Ag2CdS3SeSi (space group Cm) by r2SCAN -> formation energy -0.5 eV per atom
ordered Cd2Zr0.75Ti0.25O4 (space group P2) by r2SCAN -> formation energy -2.3 eV per atom